Simulation summary

PET-OMAD-S (machine-learned potential) predicts that AsBaCu (P-6m2, no. 187) (cell parameters taken from BaCuP) (remark: without LO-TO splitting) has an ω_max(Γ) of 232 1/cm. PET-MAD-S 1.6 (machine-learned potential) gives Ga3In2P4Sb (R3m, no. 160) (under biaxial strain of +1.6% in the (0001) plane) (remark: without LO-TO splitting) an ω_max(Γ) of 367 1/cm.